Computed values

- germanium, interstitial H complexed with interstitial H, expt. lattice, Q = 0: r²SCAN (remark: such values missed their lab check; one k-point can split like atoms by about 0.3 eV) initial-state Ge 2p core-level binding-energy shift relative to the perfect crystal, averaged over 4 atoms 2.5 Å from the defect center 0.02 eV, initial-state Ge 2p core-level binding-energy shift relative to the perfect crystal, averaged over 3 atoms 2.8 Å from the defect center 0.00 eV, initial-state Ge 2p core-level binding-energy shift relative to the perfect crystal, averaged over 3 atoms 2.9 Å from the defect center 0.01 eV, initial-state Ge 2p core-level binding-energy shift relative to the perfect crystal, averaged over 4 atoms 4.7 Å from the defect center 0.00 eV, initial-state Ge 2p core-level binding-energy shift relative to the perfect crystal, averaged over 4 atoms 4.9 Å from the defect center -0.04 eV
- zinc-blende Si0.5Ge0.5 in F-43m, no. 216, P-on-Ge substitution complexed with interstitial O, chemically ordered alloy, defect charge +1: r²SCAN (remark: such values missed their lab check; one k-point can split like atoms by about 0.3 eV) Ge 2p E_B(defective) − E_B(pristine) in the initial-state picture for an atom 3.2 Å from the defect centre 0.30 eV, initial-state Ge 2p core-level binding-energy shift relative to the perfect crystal, averaged over 2 atoms 3.4 Å from the defect center 0.17 eV, Ge 2p E_B(defective) − E_B(pristine) in the initial-state picture for an atom 3.5 Å from the defect centre 0.39 eV, Ge 2p E_B(defective) − E_B(pristine) in the initial-state picture for an atom 3.6 Å from the defect centre 0.39 eV, Ge 2p E_B(defective) − E_B(pristine) in the initial-state picture for an atom 4.6 Å from the defect centre 0.30 eV, initial-state Ge 2p core-level binding-energy shift relative to the perfect crystal, averaged over 2 atoms 4.7 Å from the defect center 0.32 eV
- rutile GeO2 in P42/mnm, N on O's site next to N on O's site, charge +2: r²SCAN (remark: such values missed their lab check) Ge 2p E_B(defective) − E_B(pristine) in the initial-state picture for an atom 1.9 Å from the defect centre 0.85 eV, O 1s E_B(defective) − E_B(pristine) in the initial-state picture for an atom 2.3 Å from the defect centre 0.99 eV, Ge 2p E_B(defective) − E_B(pristine) in the initial-state picture for an atom 2.4 Å from the defect centre 1.09 eV, O 1s E_B(defective) − E_B(pristine) in the initial-state picture for an atom 2.4 Å from the defect centre 0.51 eV, O 1s E_B(defective) − E_B(pristine) in the initial-state picture for an atom 2.5 Å from the defect centre 0.96 eV, Ge 2p E_B(defective) − E_B(pristine) in the initial-state picture for an atom 2.6 Å from the defect centre 0.35 eV